Simulation summary

Pb3ZrNb2O9 (Pm) | DFT-PBEsol | ρ_calc 8.494 g cm⁻³ | average nearest-neighbor distance ⟨dNN⟩ 2.132 Å | a 5.820 Å | cell parameter along the b axis 4.076 Å | lattice constant c 9.069 Å | β (conventional cell) 108.7 degrees
MgHgS2 (P-4m2) | PET-OMat-S (machine-learned potential) | bulk modulus B 52 GPa